First-principles data

[PBEsol ΔSCF on r2SCAN+rVV10 geometries] hydroxylated α-Al2O3(0001) termination with 15.3 μ-OH/nm², Al atom (bonded to F and 2 C, and to O of the surface) of intact adsorbed AlMe2F, coverage 0.73 per nm² (remark: its lab check passed, but had no case like this; its calibration, in a metal, may not carry over): E_B(Al 2p3/2) (adsorbate-free surface E_vac = 0, calibrated to one experimental line) = 77.59 eV
[r2SCAN ΔSCF on r2SCAN+rVV10 geometries] bare NiAl (110) substrate, surface Al atom (bonded to 6 Ni and 3 Al, and to Cl of the adsorbate; 0.1 Å above the adsorbate-free surface's top heavy atom; one of 4 alike) beside intact adsorbed SnCl4, coverage 1.08 per nm² (remark: its lab check passed, but had no case like this; partly dissociated, with a bond stretched by over 18%; its calibration, in a metal, may not carry over; at best metastable, as a reacted form is lower): Al 2p3/2 core-level binding energy relative to E_F (calibrated against one experimental peak) = 72.75 eV